We ran HSE06 on r2SCAN geometries on an O atom (bonded to 2 In and 1 Zn; 3.65 Å from the defect) at an O vacancy holding two H (charge 0; as two H on metals; the missing O was bonded to 1 In, 1 Ga and 1 Zn; nearest metals Zn at 2.6 Å, In at 2.6 Å, Ga at 2.7 Å, Zn at 2.9 Å and Zn at 3.2 Å) in low-density amorphous InGaZnO4 (5.53 g/cm³) (remark: such values missed their lab check; a learned potential made the glass) and found that its quadrupole coupling C_Q of ¹⁷O is 1.53 MHz.
We ran HSE06 on r2SCAN geometries on an O atom (bonded to 1 Ga and 2 Zn; 2.53 Å from the defect) at an O vacancy holding one H (charge -1; as H on metal; the missing O was bonded to 2 In and 1 Zn; nearest metals In at 1.7 Å, In at 2.1 Å, Zn at 2.1 Å, In at 3.4 Å and In at 3.5 Å) in amorphous oxide with a metal composition of In:Ga:Zn = 4:2:3 (remark: such values missed their lab check; a learned potential made the glass; metals trap two of the electrons, and in HSE06 such forms are almost never as stable as charge +1) and found that its quadrupole coupling C_Q of ¹⁷O is 4.35 MHz.